Computed values

## C54 TiSi₂(001)/bcc Ta(110) coincidence interface with B at a substitutional Si site, 1 solute atom per 1.18 nm², 6:15 surface cell match, 10.7° rotation, Ta strained by 1.6% and 0.2%, a < b < c setting
RPBE results
remark: the same calculation in r2SCAN missed its lab check; an idealized interface, with no sites tried inside the Ta; may depend strongly on the coverage; the conductor would break within itself first
ΔW_sep per solute atom (Rice-Wang), solute on the Ta fracture surface, negative for embrittlement: 0.14 eV

## Ag at the Σ7 (0001) twist grain boundary in hcp Ru, one solute atom per 1.33 nm²
PBEsol results
remark: only its sign in r2SCAN was checked against measurements
ΔW_sep per solute atom (Rice-Wang), as-cleaved solute site, negative for embrittlement: -0.99 eV

## ruthenium at the coincidence interface joining Rh(111) to a graphene bilayer, one solute in every 0.81 nm², 13:16 surface cells coincident, 13.9° twist, graphene lattice strained by -1.6% and -1.6%
r2SCAN+rVV10 results
remark: the same calculation in r2SCAN missed its lab check; an idealized interface, with no sites tried inside the graphene; the host has moments that may be an artifact
ΔW_sep per solute atom (Rice-Wang), solute on the Rh fracture surface, negative for embrittlement: 0.01 eV
solute-induced change in work of separation, with the solute on the Rh side after fracture: 0.00 J/m^2

## cobalt at the coincidence interface joining Ir(111) to a graphene bilayer, one solute in every 0.83 nm², 13:16 surface cells coincident, 13.9° twist, graphene lattice strained by -0.5% and -0.5%
RPBE+D4 results
remark: the same calculation in r2SCAN missed its lab check; an idealized interface, with no sites tried inside the graphene
ΔW_sep per solute atom (Rice-Wang), solute on the Ir fracture surface, negative for embrittlement: -0.02 eV

## interstitial O at the (101̄1) twin boundary in TaN with the WC structure, 0.90 nm² per solute atom
RPBE results
remark: not checked against measurements
change in Griffith work of interfacial separation per solute atom (Rice-Wang, negative if embrittling), solute at the energetically preferred site on either fracture surface: -2.87 eV

## F at the Σ5 (210)[001] symmetric tilt grain boundary in fcc Au, one solute atom per 0.76 nm²
PBEsol results
remark: only its sign in r2SCAN was checked against measurements
change in Griffith work of interfacial separation per solute atom (Rice-Wang, negative if embrittling), solute at the energetically preferred site on either fracture surface: -1.01 eV

## Ti_Ni substitutional defect at the coincidence-site interface of NiAl(110) and Ta-terminated WC-structured TaN(0001), one solute atom per 1.51 nm², with TaN strained 1.5% and -0.6% to fit a 13:20 surface-cell match at 16.1° rotation
r2SCAN results
remark: this method missed its lab check; an idealized interface, with no sites tried inside the TaN; the host has moments that may be an artifact; the conductor would break within itself first
Rice-Wang change in work of separation per solute atom, solute on the TaN fracture surface (negative if embrittling): -0.15 eV
ΔW_sep (solute on the TaN fracture surface): -0.02 J/m^2

## Σ3 (112)[11̄0] symmetric tilt CSL boundary in CsCl-type IrAl with Ir substituted by Ni, 0.88 nm² per solute atom
RPBE results
remark: not checked against measurements
change in Griffith work of interfacial separation per solute atom (Rice-Wang, negative if embrittling), solute at the energetically preferred site on either fracture surface: -0.21 eV

## Zn at the coincidence interface of Mo(110) with bcc Ta(110), one solute atom per 0.63 nm², matched at 9:8 surface cells, rotated by 19.5°, Ta strained by 1.1% and 1.1%
PBEsol results
remark: the same calculation in r2SCAN missed its lab check; an idealized interface, with no sites tried inside the Ta; an atom of the conductor has entered the other material
ΔW_sep per solute atom (Rice-Wang), solute on the Ta fracture surface, negative for embrittlement: -1.56 eV

## Ru(0001)/β-Si₃N₄(0001) CSL heterointerface containing Nb, one solute atom per 1.58 nm², with Si₃N₄ strained 2.6% and 2.6% to fit a 25:3 surface-cell match at 30° rotation
RPBE results
remark: the same calculation in r2SCAN missed its lab check; an idealized interface, with no sites tried inside the Si3N4; the fracture surfaces are metastable; includes a transfer of charge that parted faces wouldn't have
Rice-Wang change in work of separation per solute atom, solute on the Si₃N₄ fracture surface (negative if embrittling): 1.82 eV

## Ni occupying an Al site at the coincidence-site-lattice Σ3 (112)[11̄0] symmetric tilt boundary in L1_2 Al₃Sc, 1.64 nm² per solute atom
r2SCAN results
remark: not checked against measurements; the host has moments that may be an artifact; the cut leaves faces that lie above the crystal's plain ones
ΔW_sep per solute atom (Rice-Wang), as-cleaved solute site, negative for embrittlement: 0.62 eV
areal change in separation energy caused by the solute, with no solute rearrangement to other sites on the fracture surface: 0.06 J/m^2
ΔE_seg,surf vs substitutional site in bulk Al₃Sc, as-cleaved solute position, negative if bound: 0.42 eV

## W-for-Ni substitution at the Σ5 (310)[001] STGB of fluorite NiSi₂, 0.92 nm² per solute atom
PBEsol results
remark: not checked against measurements; may depend strongly on the coverage; the fracture surfaces are metastable; the cut leaves faces that lie above the crystal's plain ones
ΔW_sep per solute atom (Rice-Wang), as-cleaved solute site, negative for embrittlement: 0.45 eV

## Σ3 (111)[11̄0] symmetric tilt CSL boundary in CsCl-type RhAl with Al substituted by Mo, 0.61 nm² per solute atom
RPBE results
remark: not checked against measurements; the fracture surfaces are metastable
change in Griffith work of interfacial separation per solute atom (Rice-Wang, negative if embrittling), solute at the energetically preferred site on either fracture surface: -1.30 eV

## Ti substitution for Mo at the (114)[11̄0] symmetric tilt GB in C11b-type MoSi₂, 0.81 nm² per solute atom
r2SCAN results
remark: not checked against measurements; the host has moments that may be an artifact; the fracture surfaces are metastable
change in Griffith work of interfacial separation per solute atom (Rice-Wang, negative if embrittling), solute at the energetically preferred site on either fracture surface: -0.35 eV
ΔW_sep per unit area with the solute on its preferred fracture surface, at the most stable site: -0.07 J/m^2
FS segregation energy of the solute from a substitutional site in bulk MoSi₂, minimum-energy site on either fracture surface (negative = bound): -1.04 eV

## Mn substituting for Mo at the coincidence interface of tetragonal MoSi2(110) with Si-terminated 3C-SiC(111), one solute atom per 0.71 nm², matched at 4:9 surface cells, rotated by 0.1°, SiC strained by -2% and -2.3%
RPBE results
remark: the same calculation in r2SCAN missed its lab check; an idealized interface, with no sites tried inside the SiC; includes a transfer of charge that parted faces wouldn't have
Rice-Wang change in work of separation per solute atom, solute on the SiC fracture surface (negative if embrittling): 1.60 eV

## sigma-9 (114)[11̄0] symmetric tilt grain boundary in bcc Mo containing Be, 0.84 nm² per solute atom
PBEsol results
remark: only its sign in r2SCAN was checked against measurements
ΔW_sep per solute atom (Rice-Wang), as-cleaved solute site, negative for embrittlement: -0.24 eV

## Cu on the Si site at the coincidence interface between tetragonal WSi₂(110) and Ta-terminated TaN(0001) in the WC structure, one solute atom per 0.71 nm², with TaN strained 3.1% and 2.3% to fit a 4:9 surface-cell match at 0.2° rotation
PBEsol results
remark: the same calculation in r2SCAN missed its lab check; an idealized interface, with no sites tried inside the TaN; the conductor would break within itself first
Rice-Wang change in work of separation per solute atom, solute on the WSi₂ fracture surface (negative if embrittling): 0.20 eV

## Si on an Al site at the Al-terminated θ-CuAl₂(001)/Ta-terminated WC-type TaN(0001) coincidence interface, one solute atom per 1.08 nm², with TaN strained 0.1% and -3.7% to fit a 3:15 surface-cell match at 15° rotation
PBEsol results
remark: the same calculation in r2SCAN missed its lab check; an idealized interface, with no sites tried inside the TaN; may depend strongly on the coverage; the conductor would break within itself first; the fracture surfaces are metastable
Rice-Wang change in work of separation per solute atom, solute on the TaN fracture surface (negative if embrittling): -0.30 eV

## Ag on Cu sites at the (211) twin boundary in θ-CuAl₂, 0.74 nm² per solute atom
PBEsol results
remark: not checked against measurements
change in Griffith work of interfacial separation per solute atom (Rice-Wang, negative if embrittling), solute at the energetically preferred site on either fracture surface: -0.60 eV

## interfacial B in the Cu(111)/N-TaN(0001) coincidence interface (N-terminated TaN, WC structure type), one solute atom per 0.66 nm², with TaN strained -0.6% and -0.6% to fit a 4:3 surface-cell match at 30° rotation
RPBE results
remark: the same calculation in r2SCAN missed its lab check; an idealized interface, with no sites tried inside the TaN; the fracture surfaces are metastable
ΔW_sep per solute atom (Rice-Wang), solute on the Cu fracture surface, negative for embrittlement: 1.15 eV

## Be at the coincidence interface of Cu(111) with N-terminated TiN(111), one solute atom per 0.66 nm², matched at 4:3 surface cells, rotated by 30°, TiN strained by -2.4% and -2.4%
r2SCAN results
remark: this method missed its lab check; an idealized interface, with no sites tried inside the TiN
ΔW_sep per solute atom (Rice-Wang), solute on the Cu fracture surface, negative for embrittlement: 0.92 eV
solute-induced change in work of separation, with the solute on the Cu side after fracture: 0.22 J/m^2

## S substituting for Sc at the coincidence interface of Al₃Sc(111) with N-terminated wurtzite AlN(0001̄), one solute atom per 1.16 nm², with AlN strained 3.2% and 3.2% to fit a 4:13 surface-cell match at 13.9° rotation
r2SCAN results
remark: this method missed its lab check; an idealized interface, with no sites tried inside the AlN; the conductor would break within itself first; the fracture surfaces are metastable; includes a transfer of charge that parted faces wouldn't have
Rice-Wang change in work of separation per solute atom, solute on the AlN fracture surface (negative if embrittling): 0.55 eV
ΔW_sep (solute on the AlN fracture surface): 0.08 J/m^2

## Ag at the Ru(0001)/bcc Ta(110) coincidence interface, one solute per 0.76 nm² of interface, lattice-matched at 6:5 surface cells with a 19.5° twist, mismatch strain of 0.2% and -1.8% taken up by Ta
PBEsol results
remark: the same calculation in r2SCAN missed its lab check; an idealized interface, with no sites tried inside the Ta; the conductor would break within itself first
ΔW_sep per solute atom (Rice-Wang), solute on the Ta fracture surface, negative for embrittlement: -1.55 eV

## Si at the Cu(111)/Al-terminated wurtzite AlN(0001) coincidence interface, one solute atom per 0.72 nm², with AlN strained -2.2% and -2.2% to fit a 13:9 surface-cell match at 13.9° rotation
PBEsol results
remark: the same calculation in r2SCAN missed its lab check; an idealized interface, with no sites tried inside the AlN; the conductor would break within itself first; includes a transfer of charge that parted faces wouldn't have
Rice-Wang change in work of separation per solute atom, solute on the AlN fracture surface (negative if embrittling): 0.23 eV

## As at the coincidence boundary between Mo (001) and TiN (001), one solute atom per 0.79 nm², with TiN strained -0.7% and -0.7% to fit a 8:9 surface-cell match at 45° rotation
PBEsol results
remark: the same calculation in r2SCAN missed its lab check; an idealized interface, with no sites tried inside the TiN
Rice-Wang change in work of separation per solute atom, solute on the TiN fracture surface (negative if embrittling): 2.00 eV

## Cr at the coincidence interface of Mo(110) with β-Si3N4(0001), one solute atom per 1.05 nm², matched at 15:2 surface cells, rotated by 19.5°, Si3N4 strained by 3.6% and 1.5%
PBEsol results
remark: the same calculation in r2SCAN missed its lab check; an idealized interface, with no sites tried inside the Si3N4; the fracture surfaces are metastable; the parted face has a broken bond, near which the guest sits; includes a transfer of charge that parted faces wouldn't have
Rice-Wang change in work of separation per solute atom, solute on the Si₃N₄ fracture surface (negative if embrittling): -1.25 eV

## Ge at the coincidence interface of Cu(111) with β-Si3N4(0001), one solute atom per 0.50 nm², matched at 9:1 surface cells, rotated by 0°, Si3N4 strained by -0.3% and -0.3%
r2SCAN results
remark: this method missed its lab check; an idealized interface, with no sites tried inside the Si3N4; the fracture surfaces are metastable; the conductor would break within itself first; holds only for this coverage, as the guest rebuilds the face; includes a transfer of charge that parted faces wouldn't have
Rice-Wang change in work of separation per solute atom, solute on the Si₃N₄ fracture surface (negative if embrittling): -0.09 eV
ΔW_sep (solute on the Si₃N₄ fracture surface): -0.03 J/m^2

## Co-for-Al substitution at the Σ7 (321)[1̄11] STGB of CsCl-type NiAl, 0.92 nm² per solute atom
RPBE results
remark: not checked against measurements
ΔW_sep per solute atom (Rice-Wang), as-cleaved solute site, negative for embrittlement: 0.44 eV

## C substituting for Si at the coincidence NiSi₂–TiN interface (Si-terminated NiSi₂(111), N-terminated TiN(111)), one solute atom per 0.88 nm², with TiN strained -2.8% and -2.8% to fit a 7:12 surface-cell match at 10.9° rotation
RPBE results
remark: the same calculation in r2SCAN missed its lab check; an idealized interface, with no sites tried inside the TiN; the fracture surfaces are metastable; the conductor would break within itself first
Rice-Wang change in work of separation per solute atom, solute on the NiSi₂ fracture surface (negative if embrittling): -1.10 eV

## Si at the Σ27 (115) symmetric tilt grain boundary (tilt axis [11̄0]) in fcc Cu, 1.00 nm² per solute atom
r2SCAN results
remark: only its sign was checked against measurements
ΔW_sep per solute atom (Rice-Wang), as-cleaved solute site, negative for embrittlement: -0.11 eV
areal change in separation energy caused by the solute, with no solute rearrangement to other sites on the fracture surface: -0.02 J/m^2

## P at the coincidence interface of Ru(0001) with Ti(0001), one solute atom per 1.01 nm², matched at 16:13 surface cells, rotated by 13.9°, Ti strained by 2.2% and 2.2%
PBEsol results
remark: the same calculation in r2SCAN missed its lab check; an idealized interface, with no sites tried inside the Ti; a lower structure may exist; the conductor would break within itself first
ΔW_sep per solute atom (Rice-Wang), solute on the Ru fracture surface, negative for embrittlement: -0.88 eV

## aluminum at the coincidence-lattice interface between the (111) face of Cu and the (110) face of W, one solute per 1.11 nm² of interface, lattice-matched at 10:8 surface cells with a 5.3° twist, mismatch strain of -0.3% and -2.3% taken up by W
RPBE results
remark: the same calculation in r2SCAN missed its lab check; an idealized interface, with no sites tried inside the W; the conductor would break within itself first
ΔW_sep per solute atom (Rice-Wang), solute on the W fracture surface, negative for embrittlement: 0.49 eV